Simulation summary

F/Al(111) at a coverage of 7.3 atoms/nm², recoil ejection of AlF from the surface, single trajectory, recoil energy 9.413 eV, whole AlF group kicked along the outward surface normal, 3 Al–F bonds to the surface, group's Al atom 1.58 Å below the topmost atom, 0.83 nm² cell, 0 K by r2SCAN molecular dynamics => sphere-integrated magnetic moment on the AlF fragment after 8.52 fs 0.00 μ_B, sphere-integrated magnetic moment on the AlF fragment after 19.58 fs 0.18 μ_B, sphere-integrated magnetic moment on the AlF fragment after 32.18 fs 0.33 μ_B, sphere-integrated magnetic moment on the AlF fragment after 53.89 fs 0.10 μ_B, sphere-integrated magnetic moment on the AlF fragment after 78.13 fs 0.16 μ_B, sphere-integrated magnetic moment on the AlF fragment after 104.22 fs 0.00 μ_B